Calculated properties

MS0 predicts that ordered Cs₀.₅Rb₀.₅AsF₄ [C2] has a formation energy of -2.4 eV/atom.